Calculated properties

Crystal & Case & Theory & Remark & Result \\
\hline
surface reaction SiH3Cl_ads → SiH2Cl_ads + H_ads on NiSi(111), Ni/Si termination & - & rev-vdW-DF2 & this method missed its lab check; the saddle is mainly another motion than the bond's breaking & E_a from the adsorbed reactant 0.17 eV; saddle-point energy with respect to the gaseous reactant -0.18 eV \\
HCl* ⟶ Cl* + H* dissociation on the Si-terminated (111) facet of TiSi2 (C54 phase) & - & r²SCAN+rVV10//rev-vdW-DF2 & the same calculation in rev-vdW-DF2 missed its lab check & E_a from the adsorbed reactant 0.08 eV; saddle-point energy with respect to the gaseous reactant -0.15 eV \\
reaction Si3H8* → SiH3SiH2* + SiH3* on Si-terminated MnP-type RhSi(011) (axes b < a < c) & - & r²SCAN+rVV10//rev-vdW-DF2 & the same calculation in rev-vdW-DF2 missed its lab check; it probably has a faster way to split; only an estimate, as no saddle converged & E_a from the adsorbed reactant 0.92 eV; saddle-point energy with respect to the gaseous reactant -0.43 eV \\
SiClF(ads) → SiCl(ads) + F(ads) on Si-terminated IrSi(011) (axes b < a < c) & - & optB88-vdW//rev-vdW-DF2 & the same calculation in rev-vdW-DF2 missed its lab check & E_a from the adsorbed reactant 0.41 eV \\
the reaction BOC(CH3)(CHC(CH3)(O))* → acac* + B* on Mo(321) & acac: acetylacetonate & RPBE//rev-vdW-DF2 & - & E_a from the adsorbed reactant 0.47 eV \\
the reaction CH2CCHC* → CH2C* + CHC* on Si-terminated PtSi(011) (axes b < a < c) & - & optB88-vdW//rev-vdW-DF2 & the same calculation in rev-vdW-DF2 missed its lab check & E_a from the adsorbed reactant 1.68 eV \\
dissociation of adsorbed CH3OH into CH2OH* and H* on Al-terminated θ-CuAl2(001) & - & RPBE//rev-vdW-DF2 & - & E_a from the adsorbed reactant 1.71 eV; saddle-point energy with respect to the gaseous reactant 1.37 eV \\
reaction CuO(hfac)* → Cu(hfac)* + O* on Cu(111) & hfac: hexafluoroacetylacetonate & rev-vdW-DF2 & this method missed its lab check & E_a from the adsorbed reactant 0.40 eV \\
HF* → F* + H* on Al/Rh-terminated RhAl(110) & - & r²SCAN+rVV10//rev-vdW-DF2 & the same calculation in rev-vdW-DF2 missed its lab check & E_a from the adsorbed reactant 0.10 eV; saddle-point energy with respect to the gaseous reactant -0.17 eV \\
reaction Al(N(CH3)2)3* → Al(N(CH3)2)2* + N(CH3)2* on Al-terminated RuAl(100) & - & r²SCAN+rVV10//rev-vdW-DF2 & the same calculation in rev-vdW-DF2 missed its lab check & E_a from the adsorbed reactant 0.93 eV; saddle-point energy with respect to the gaseous reactant -2.19 eV \\
CH3CHCHCH2* → CH2CHCHCH2* + H* on Ru(0001) & - & optB88-vdW//rev-vdW-DF2 & the same calculation in rev-vdW-DF2 missed its lab check & E_a from the adsorbed reactant 0.43 eV \\
reaction CH4* → CH3* + H* on Ru/Si-terminated CsCl-type RuSi(110) & - & r²SCAN+rVV10//rev-vdW-DF2 & the same calculation in rev-vdW-DF2 missed its lab check & E_a from the adsorbed reactant 1.01 eV; saddle-point energy with respect to the gaseous reactant 0.86 eV \\